Within rev-vdW-DF2, the (100) surface of monoclinic BaCuBSe3 (C2/m, no. 12) (thickness t = 10.3 Å) (remark: doubtful: the cells may differ in a second way, such as a distortion that only some of them made, so their differences needn't come from the stated change) is found to have an electron affinity of 2.9 eV.
Within DFT-HSE06, the (010) surface of β-B2O3 (Cmc21, no. 36) (thickness t = 6.9 Å) is found to have an electron affinity of 0.8 eV.